Simulation summary

## ordered BaZr$_{0.5}$Ti$_{0.5}$N$_2$ (No. 99), -1.2% biaxial strain in the (001) plane
LDA results
volume: 16 Å³/atom

## Cs$_3$TaS$_4$ (No. 217)
HSE results
formation enthalpy: -1.4 eV/atom

## Ca$_2$Au$_3$Si (No. 166)
r²SCAN results
density of states within about 0.2 eV of the Fermi energy: 0.341 states/eV per atom

## Pb5S2Se3 (I4/mmm)
evGW0@r2SCAN results
theoretical band-gap energy: 0.7 eV